First-principles data

With B2GP-PLYP-D3(BJ)//ωB97X-D3(BJ), we obtain for the gas-phase dissociative ionization e⁻ + SeCl(OSiMe3) → SeCl + OSiMe3⁺ (rearranged) + 2 e⁻ (remark: not checked against measurements) a thermochemical threshold energy at 0 K of 8.80 eV.